Calculated properties

Crystal & Symmetry & Case & Functional & Remark & Result & experimental value \\
\hline
HoHfGe & P4/nmm, tetragonal & - & DFT-LDA & - & shear modulus 48 GPa; Young's modulus 123 GPa & - \\
Nd3SbTe2 & Immm & interstitial H & r²SCAN+rVV10 & 4f moments left out & binding energy of one added H atom -0.19 eV; volume that one added H atom takes up 5.9 Å³; change of the cell's net moment with one H atom added 0.00 μB & - \\
YPt2Sn & P63/mmc, hexagonal & (10-16) facet & r²SCAN+rVV10 & - & work function 3.6 eV & - \\
Sr2AlGe3 & P3m1, trigonal & - & r2SCAN meta-GGA & - & bulk modulus 49 GPa & - \\
Mg2NbN3 & C2/c, monoclinic & - & HSE06 hybrid DFT & - & computed band gap 2.4 eV & - \\
Zr3BeP2 & Pnma & - & r²SCAN+rVV10 & - & energy of formation -1.2 eV/atom & - \\
ThHS & I4/mmm, tetragonal & - & r²SCAN+rVV10 & - & volume 18 Å³/atom & - \\
Ba3CdCr4(PO4)8 & P1, triclinic & - & r²SCAN+U & the magnetic order is undecided & net moment 0.2 μB/atom & - \\
Y2Ru2O7 pyrochlore & - & point defect H_{i} & r2SCAN meta-GGA & - & volume that one added H atom takes up 4.9 Å³; change of the cell's net moment with one H atom added 0.30 μB & - \\
RhSbTe & P213, cubic & - & r²SCAN+rVV10 & - & surface energy of the lowest termination of (001) 0.888 J/m² & - \\
PbDy4Te3 & Cmmm, orthorhombic & - & r2SCAN meta-GGA & 4f moments left out & net moment 0.0 μB/atom & - \\
Li2Ta3N5 & C2/m, monoclinic & - & r2SCAN meta-GGA & - & net moment 0.0 μB/atom & - \\
Gd2Ni2Al & Immm, orthorhombic & - & r2SCAN meta-GGA & - & shear modulus 35 GPa; Young's modulus 92 GPa & - \\
CdI2 & I-42d, tetragonal & - & r²SCAN+rVV10 & - & energy of formation -0.7 eV/atom & CdI2 (CdI2 type, P-3m1): formation enthalpy = -48 kcal/mol (298 K) \\
Sc3Si6N11 & P4bm & (110) surface & r²SCAN+rVV10 & the crystal distorts in a learned potential & semilocal electron affinity 1.63 eV; semilocal ionisation energy 4.36 eV & - \\
SrTiSi2O7 & Cmcm, orthorhombic & - & HSE06 hybrid DFT & - & computed band gap 5.8 eV & - \\
rock salt MgSe & Fm-3m, cubic & - & DD-r²SCANH with spin-orbit coupling & - & excess of the least direct gap over the band gap by DD-r2SCANH 1.01 eV & - \\
AlC4N2H4Br3 & C2/c & - & HSE06 hybrid DFT & - & computed least direct gap 3.67 eV; computed band gap with spin-orbit coupling 3.59 eV & - \\
MnPt5Ge & P4/mmm, tetragonal & - & r2SCAN meta-GGA & - & energy of the cheapest swap of two unlike atoms 1.18 eV & - \\
Ni2Te & P4/nmm, tetragonal & - & r²SCAN+rVV10 & - & computed band gap 0.0 eV & - \\
Mo2BC & Cmcm, orthorhombic & compare: mixture & DFT-LDA & - & computed band gap in LDA 0.00 eV & band gap = 0 eV (a metal, no gap) \\
ordered Mg0.25Zn0.75Se & I-42m, tetragonal & - & G0W0 with spin-orbit coupling & - & computed band gap 3.0 eV & - \\
Ba3O & Cmme, orthorhombic & - & DFT-LDA & - & density 3.74 g/cm³; energy above competing phases 80 meV/atom; states at Fermi level 1.26 per eV per atom & - \\
NiVTe2 & Pmna & - & r²SCAN, with faces that a learned potential relaxed and DFT didn't & - & formation energy of a 5 nm particle, from slabs that a learned potential relaxed and DFT didn't -0.297 eV per atom & - \\
BiSc4Te3 & P-6m2, hexagonal & - & r²SCAN+rVV10 & - & bulk modulus 68 GPa & - \\
Zr2BS MAX phase & - & - & r²SCAN+rVV10 & - & density 5.69 g/cm³; energy above competing phases -38 meV/atom; cohesive energy 6.74 eV/atom; states at Fermi level 0.40 per eV per atom & - \\
CaRh4P3 & P4/mmm, tetragonal & - & r2SCAN meta-GGA & - & shear modulus 88 GPa; Young's modulus 224 GPa & - \\
Co2NbSi & Fm-3m, cubic & - & r2SCAN meta-GGA & - & bulk modulus 225 GPa & - \\
Al5Si & Cmmm, orthorhombic & (110) facet & r2SCAN meta-GGA & - & work function 4.4 eV & - \\
eta-carbide W4Ni2C & - & - & r2SCAN meta-GGA & - & computed band gap 0.0 eV & - \\
Co5Al6 & Immm, orthorhombic & (001) facet & RPBE & - & adsorption energy of H by RPBE -0.45 eV; adsorption energy of S by RPBE -1.52 eV; adsorption energy of H less that of S by RPBE 1.07 eV & - \\
Ca2Mg2As3 & C2/m, monoclinic & - & r2SCAN meta-GGA & - & bulk modulus 52 GPa & - \\